Simulation summary

At the DD-PBE0 on HSE06 geometries level, C on Al's site next to Si on Al's site in α-Al2O3 (R-3c) (charge +1, spin 1/2, about C3 symmetry, nucleus: Al with 6 O at 1.84 to 1.97 Å, 2.84 Å from the atom with the most spin, mean of 3 alike) (remark: the isotropic part lacks core polarization) shows a ²⁷Al Fermi contact coupling A$_{iso}$ of 2.41 MHz and an axial part b of the aluminum-27 hyperfine interaction (A∥ = A$_{iso}$ + 2b) of 0.96 MHz.
At the HSE06 level, the (S$_{N}$–v$_{N}$) defect complex in wurtzite AlN (P6$_3$mc) (charge +1, spin 1/2, about C1 symmetry, nucleus: Al with 4 N at 1.88 to 1.89 Å, 6.02 Å from the atom with the most spin) (remark: the isotropic part lacks core polarization) shows a ²⁷Al Fermi contact coupling A$_{iso}$ of 14.6 MHz and an axial part b of the aluminum-27 hyperfine interaction (A∥ = A$_{iso}$ + 2b) of 1.39 MHz.